r2SCAN+rVV10 predicts that the Pt interstitial in gallium antimonide has a Q_Bader(Pt), q = 0 of -0.79 e.

r2SCAN+rVV10 predicts that a Pt atom occupying a Mo lattice site in rhombohedral molybdenum disulphide has a Q_Bader(Pt), q = +1 of 0.24 e, a Q_Bader(Pt), q = -1 of 0.24 e and a Q_Bader(Pt), q = -2 of 0.24 e.

r2SCAN meta-GGA predicts that interstitial Pt in PbZrO3 in Pbam (remark: this charge state isn't settled) has a Q_Bader(Pt), q = +5 of 0.84 e.